{"compound": "TaW₂", "space_group": "Fmmm, no. 69", "system": "(001)-plane biaxial strain: +2.4%, cell clamped out of plane", "method": "DFT (PBE)", "minimum optical phonon frequency ω_min at the Γ point (imaginary modes negative) [cm⁻¹]": 113.8}
{"compound": "IrSi₂", "space_group": "Fm3̄m, no. 225", "system": "uniaxially strained by +1.2% along [001]", "method": "optB88-vdW", "cell volume per atom [Å³/atom]": 16.0}
{"compound": "AsBr₄Li", "space_group": "R3̄m, no. 166", "method": "PBE+D3(BJ)", "heat of formation [eV/atom]": -0.75}
{"compound": "GeSiTaZr", "space_group": "Pmmm, no. 47", "method": "optB88-vdW", "cell volume per atom [Å³/atom]": 17.8}